DFT results

InO4SrV in I4mm, P = 7.5 GPa; PBEsol; magnetization M 0.07 μB/atom
CoPtNi6Si8 in Pm; r2SCAN+rVV10; calculated electronic band gap 0.00 eV
Pb2TiSnO6 in Fm-3m; PBE0; calculated electronic band gap 4.89 eV
Si3Ge2C3 in Cmm2, +0.75% biaxial strain in the (001) plane; HSE06; calculated electronic band gap 0.42 eV